At the r2SCAN level, BiTiS2 (P2/c) shows a sulfur 3p occupation number per atom of 4.6 and an occupied S 3p band center relative to the Fermi level of -4.03 eV.
According to r2SCAN, Au8 Ga3 Sr3 (No. 12) has a volume of 21.6 Å^3/atom.
According to r²SCAN shifted to the HSE06 gap, I1 O2 Sb1 Sr1 (No. 63) has an index of refraction along a at a wavelength of 589 nm of 2.19, a n (E ∥ b, λ = 589 nm) of 2.12 and a refractive index along the c axis at 589 nm of 2.21.
According to r²SCAN+rVV10, C17H11AuClN5Pt (No. 36) has a Bader volume averaged over Pt sites of 19.3 Å^3, a Bader volume averaged over Au sites of 26.3 Å^3, a Bader volume averaged over C sites of 11.3 Å^3, a Bader volume averaged over N sites of 13.8 Å^3, a Bader volume averaged over H sites of 6.3 Å^3 and a Bader volume averaged over Cl sites of 32.7 Å^3.
According to r2SCAN, Ga1 Nb6 Sn1 (No. 38) has a niobium 4d occupation number per atom of 4.2, an occupied Nb 4d band center relative to the Fermi level of -2.00 eV, a gallium 4s occupation number per atom of 1.1, an occupied Ga 4s band center relative to the Fermi level of -7.07 eV, a gallium 4p occupation number per atom of 2.4 and an occupied Ga 4p band center relative to the Fermi level of -2.67 eV.
At the r2SCAN level, Pt2 Sc3 Zr1 (No. 26) shows an imaginary part of the interband dielectric function at 3 eV of 10 and an imaginary part of the interband dielectric function at 5 eV of 11.
According to r2SCAN, Cd3 F10 Rb4 (No. 139) has a volume of 18.1 Å^3/atom.
According to r²SCAN+U, Mg1 O8 Ti3 Zn2 (No. 12) has a maximum local spin magnetic moment μ_spin within a sphere of 0.61 μ_B and a total energy of the lowest non-AM ordering minus that of the lowest AM ordering of -19 meV per magnetic atom.
At the r²SCAN+U level, B1 Co3 O5 (No. 55) shows a first-order pressure coefficient of the electronic gap of -0.6 meV/GPa, a calculated band-gap deformation potential dE_g/d ln V of 0.11 eV, a calculated aV (lowest direct gap) of 0.11 eV, a volume scaling exponent of the magnetic moment of 0.50 and an incompressibility K of 187 GPa.
At the r²SCAN+rVV10 level, O2 Rb3 S2 V1 (No. 42) shows an electron DOS mass mde of 2.5 m0, a conduction-band effective DOS at 300 K of 9.7e+19 per cm³, an energy offset of the second conduction band from the first of 0.35 eV, a hole effective mass mh* of 1.7 m0, a m*_DOS,h of 2.7 m0 and a NV (300 K) of 1.1e+20 per cm³.
According to r2SCAN, Cu2 Mg3 Y1 (No. 194) has a shear modulus of elasticity of 26.3 GPa, a modulus of elasticity of 68.9 GPa, a Poisson's ratio (μ) of 0.31, a ρ of 4.11 g/cm^3, an incompressibility K of 60.1 GPa and a universal elastic anisotropy (AU) of 0.03.
At the r2SCAN level, V5Mo7 (C2/m) shows a single-crystal elastic constant C11 of 358 GPa, a single-crystal elastic constant C12 of 148 GPa, a single-crystal elastic constant C13 of 221 GPa, a single-crystal elastic constant C22 of 429 GPa, a single-crystal elastic constant C23 of 150 GPa and a single-crystal elastic constant C33 of 348 GPa.
According to r²SCAN+rVV10, Bi3 Te8 Tl3 U1 (No. 166) has a maximum local spin magnetic moment μ_spin within a sphere of 2.19 μ_B.
At the r2SCAN level, FeRhF (P2/m) shows an average QTAIM charge of Fe of 1.03 e, an average QTAIM charge of Rh of -0.25 e and an average QTAIM charge of F of -0.78 e.
According to r²SCAN+SOC, Al2Si2O5(OH)4 (Cc) has a magnitude of the valence-band spin splitting of 1 meV and a spin splitting ΔCB of 0.00 meV.
According to r²SCAN+rVV10 shifted to the HSE06 gap, C5H6N3Br (P-1) has a RI (long-wavelength limit) of 1.78, a high-frequency dielectric constant of 3.17, a 589 nm refractive index of 1.83, a birefringence Δn at long wavelengths of 0.485, a birefringence (λ = 589 nm) of 0.540 and a reciprocal dispersive power of 21.